Computed values

We ran r2SCAN+rVV10 on the band of the bend of CH bonded to two C and Hf (mixed with the C-C stretch of CH bonded to two C and Hf; antisymmetric deformation of CH3 bonded to N; the highest in wavenumber of 6 such; 3 modes per cell) at the reacting site before the step O-H* + (O)2Hf(C5H5)(NMe2)* → (O)3Hf(C5H5)* + HNMe2 (earlier: HfCp(NMe2)3 binds at O-H and loses NMe2 as HNMe2, then the grafted group loses NMe2 as HNMe2 to another O-H) on amorphous SiO2 with a surface OH density of 4.1 nm⁻² (1.5 nm² supercell) (remark: such values missed their lab check in r2SCAN+rVV10; one small patch, and a learned potential made the glass) and found that its intensity-weighted band centre (harmonic) is 1463 1/cm and its vibrational wavenumber in the harmonic approximation with hydrogen exchanged for deuterium is 1242 1/cm. When Sc_Hf-H_i in hafnia (HfO2) [#29] (charge -2, C1 symmetry, local vibrational mode: the highest of 3) is calculated with HSE06 at r2SCAN's lattice, the harmonic frequency ω is 1558 1/cm. When Fe_Ga-Be_i in gallium(III) nitride (GaN) (charge 0, Cs symmetry, local vibrational mode: the 4th highest of 4 found about its light atoms, in a phonon gap) is calculated with r²SCAN (remark: its lab check passed, but had no case like this), the harmonic frequency ω is 375 1/cm. We ran RPBE at r2SCAN's lattice on P_Si-P_Si in hafnium orthosilicate (HfSiO4) [#141] (charge 0, C1 symmetry, local vibrational mode: the only one) (remark: its lab check passed, but had no case like this; the structure may be metastable in r2SCAN; may lie within the host's longitudinal optical band) and found that its harmonic frequency ω is 1132 1/cm. When the band of the bend of OH bonded to two Al (mixed with the bend of OH bonded to two Al and Hf; the 3rd highest in wavenumber of 3 such; one mode per cell) at the reacting site before the step O-H* + (O)2HfCl2* → (O)3HfCl* + HCl (earlier: HfCl4 binds at O-H and loses Cl as HCl, then the grafted group loses Cl as HCl to another O-H) on hydroxylated α-Al2O3(0001), with 15.3 bridging OH per nm² (1.4 nm² cell) is calculated with GGA-PBEsol (remark: such values missed their lab check in r2SCAN+rVV10), the harmonic frequency ω is 811 1/cm. When the band of the skeletal bend at N bonded to two C, Hf and Ir (mixed with the Hf-N stretch of N bonded to two C, Hf and Ir; the higher in wavenumber of 2 such; one mode per cell) at the reacting site after the step Hf(NMe2)4 → Hf(NMe2)3* + NMe2* on clean (111) surface of iridium (1.0 nm² supercell) is calculated with GGA-PBEsol (remark: such values missed their lab check in r2SCAN+rVV10; the product may have lower forms), the harmonic frequency ω is 520 1/cm. We ran rev-vdW-DF2 on the band of the bend of OH bonded to Al, Ga and In (the lower in wavenumber of 2 such; one mode per cell) at the reacting site after the step O-H* + O-AlMe2* → (O)2AlMe* + CH4 (earlier: AlMe3 monomer binds at O-H and loses Me as CH4) on amorphous InGaZnO4 with a surface OH density of 6.9 nm⁻² (1.2 nm² supercell) (remark: such values missed their lab check in r2SCAN+rVV10; one small patch, and a learned potential made the glass; the product may have lower forms) and found that its harmonic frequency ω is 945 1/cm. When the band of the Ge-H stretch of GeH3 bonded to Si (the higher in wavenumber of 2 such; one mode per cell) at the reacting site after the step GeH4(g) → GeH3* + H* (at the two atoms of one dimer (bare Si and bare Sn)) on clean Si(001)-2×1 (2.4 nm² cell) is calculated with GGA-PBEsol (remark: the product may have lower forms), the harmonic frequency ω is 2074 1/cm.